DFT results

NbSTe (P-3m1, No. 164), constrained to the MoSTe lattice by LDA (remark: doubtful) → density of states N(E) averaged over approximately E$_F$ ± 0.4 eV 0.796 states/eV per atom
iron monoantimonide (FeSb) (P6$_3$/mmc, No. 194), AFM stacking of FM (10-10) layers by SCAN → density of states N(E) averaged over approximately E$_F$ ± 0.4 eV 0.649 states/eV per atom, largest single-site spin moment (m$_{max}$) 2.300 μB
thallium monotelluride (TlTe) (I4/mcm, No. 140), -2% isotropic strain within the (100) plane by PBE (remark: doubtful) → density of states N(E) averaged over approximately E$_F$ ± 0.4 eV 0.219 states/eV per atom, strain energy E$_s$ 3.838 meV/atom
Al$_6$Ni$_2$TaTi$_3$ (P2/m, No. 10) by PBE → density of states N(E) averaged over approximately E$_F$ ± 0.4 eV 0.610 states/eV per atom
ReMoW$_2$S$_8$ (Imm2, No. 44) by r2SCAN → density of states N(E) averaged over approximately E$_F$ ± 0.4 eV 0.222 states/eV per atom
In2Al4N5P (P3m1), -1% biaxial strain in the (0001) plane by PBEsol → density of states N(E) averaged over approximately E$_F$ ± 0.4 eV 0.050 states/eV per atom, strain energy E$_s$ 2.355 meV/atom, average of the two in-plane principal stresses (tension taken as positive) -2.644 GPa
Al$_2$Nb$_3$Hf$_3$C$_4$ (P-3m1, No. 164) by PBE → density of states N(E) averaged over approximately E$_F$ ± 0.4 eV 0.317 states/eV per atom
Fe3Co2Ni7 (P-4m2), +1.2% biaxial strain in the (001) plane by PW91 → density of states N(E) averaged over approximately E$_F$ ± 0.4 eV 0.735 states/eV per atom, DOS spin polarization near E$_F$ -54.15 %, largest single-site spin moment (m$_{max}$) 2.871 μB
Ni$_{12}$PtFeMn$_2$ (Pmmm, No. 47), (010)-plane biaxial strain: +2%, cell clamped out of plane by PBEsol → density of states N(E) averaged over approximately E$_F$ ± 0.4 eV 1.135 states/eV per atom, DOS spin polarization near E$_F$ -32.40 %, largest single-site spin moment (m$_{max}$) 3.349 μB, strain energy E$_s$ 11.48 meV/atom, average of the two in-plane principal stresses (tension taken as positive) 8.097 GPa
FeCu$_6$GeS$_8$ (F-43m, No. 216), at 10 GPa by PBEsol → density of states N(E) averaged over approximately E$_F$ ± 0.4 eV 0.505 states/eV per atom, DOS spin polarization near E$_F$ 3.40 %
Ru$_8$N$_5$ (P4/mmm, No. 123) by PBE → density of states N(E) averaged over approximately E$_F$ ± 0.4 eV 1.167 states/eV per atom
NbTaHf$_2$N$_4$ (P-6m2, No. 187), ordered, space group P-6m2, 40% unlike pairs by TPSS → density of states N(E) averaged over approximately E$_F$ ± 0.4 eV 0.345 states/eV per atom
V$_3$MoSe$_8$ (C2/m, No. 12) by PBEsol → density of states N(E) averaged over approximately E$_F$ ± 0.4 eV 0.611 states/eV per atom, DOS spin polarization near E$_F$ 3.91 %, largest single-site spin moment (m$_{max}$) 1.131 μB
NaMo3O9 (P6/mmm) by PBE → density of states N(E) averaged over approximately E$_F$ ± 0.4 eV 0.155 states/eV per atom
TaNbC2 (P-6), +0.75% uniaxial strain along [0001] by PBEsol → density of states N(E) averaged over approximately E$_F$ ± 0.4 eV 0.571 states/eV per atom
NbZrHfN$_3$ (P-3m1, No. 164), +3% isotropic strain within the (0001) plane by PBEsol → density of states N(E) averaged over approximately E$_F$ ± 0.4 eV 0.363 states/eV per atom, strain energy E$_s$ 29.23 meV/atom, average of the two in-plane principal stresses (tension taken as positive) 13.82 GPa
Zr$_3$HfSe$_8$ (C2/m, No. 12), +5.4% shear, axes [100] and [010] by PBEsol → density of states N(E) averaged over approximately E$_F$ ± 0.4 eV 0.335 states/eV per atom, strain energy E$_s$ 14.80 meV/atom, shear stress 3.814 GPa
Co$_8$MoNb$_3$ (P-4m2, No. 115), at 12 GPa by LDA (remark: doubtful: a missing or small moment may come from starting with too little spin, or none) → density of states N(E) averaged over approximately E$_F$ ± 0.4 eV 1.570 states/eV per atom
Chevrel-phase Mo$_6$LiSe$_8$, -1.5% isotropic strain within the (0001) plane by GFN1-xTB (tight binding) → density of states N(E) averaged over approximately E$_F$ ± 0.4 eV 0.730 states/eV per atom, strain energy E$_s$ 1.631 meV/atom, average of the two in-plane principal stresses (tension taken as positive) -1.298 GPa
Ti$_3$ZrSi$_4$ (Cc, No. 9) by PBE → density of states N(E) averaged over approximately E$_F$ ± 0.4 eV 0.408 states/eV per atom
δ-MoN (P63mc) by PBE (remark: doubtful: the average over energy may be far from the value at the Fermi level itself, and can even change the other way) → density of states N(E) averaged over approximately E$_F$ ± 0.4 eV 0.401 states/eV per atom
Mo$_4$ZrHfN$_6$ (P312, No. 149), +1% isotropic strain within the (0001) plane by r2SCAN → density of states N(E) averaged over approximately E$_F$ ± 0.4 eV 0.305 states/eV per atom, strain energy E$_s$ 3.948 meV/atom, average of the two in-plane principal stresses (tension taken as positive) 5.771 GPa
W2Ta2Ge3Si5 (Pm) by PBEsol → density of states N(E) averaged over approximately E$_F$ ± 0.4 eV 0.256 states/eV per atom
CoTiSi (Pnma, No. 62) by PBEsol → density of states N(E) averaged over approximately E$_F$ ± 0.4 eV 0.759 states/eV per atom